Computed values

1. zinc-blende GaAs [F-43m], Ta on Ga's site, charge +2: r2SCAN meta-GGA on-site force constant of Ta (in any direction) 17.4 eV/Å²